{"compound": "β-Si3N4(10-10) with 4.5 NH2 and 4.5 NH per nm²", "system": "etch step (*N)3SiF + HF(g) + HF(g) → (*N)2SiF2 + *NH + HF(g) (HF breaking the Si-N back bond, with a second HF as the proton's relay), 1.32 nm² cell", "method": "r2SCAN+rVV10", "remark": "not checked against measurements", "co-adsorption energy of the two reactant molecules (negative if bound) [eV]": -1.07, "energy of the separated products relative to the separated reactants [eV]": -0.49, "ΔE_rxn (separated reactants → separated products, best site found) [eV]": -0.69}
{"compound": "amorphous SiO2 with 1.4 free OH per nm²", "system": "etch step (*O)SiF3 + HF(g) + NH3(g) → *OH + NH3(g) + SiF4(g) (HF breaking the last Si-O back bond, with NH3 as the proton's relay; once the site has reacted with 2 HF), at the Si that starts bonded to F at 1.56, F at 1.57, F at 1.58 and O at 1.59 Å, whose 1.59 Å bond breaks, 1.45 nm² cell", "method": "HSE06-D3(BJ)//r2SCAN+rVV10", "remark": "not checked against measurements; one patch of a glass that a learned potential made; one site of one small amorphous model; the surface is metastable, as it has a lower form", "co-adsorption energy of the two reactant molecules (negative if bound) [eV]": -1.46, "energy of the separated products relative to the separated reactants [eV]": 0.11}